Calculated properties

According to WC, PdNi2B [Cmcm] has a density of states within about 0.2 eV of the Fermi level of 0.642 states/eV per atom.
At the PET-OMat-S+D3(BJ) (machine-learned potential) level, C₆H₄ClNO₂ [P1, no. 1] shows a lowest optical phonon at the zone centre (negative if imaginary) of 60.67 cm⁻¹.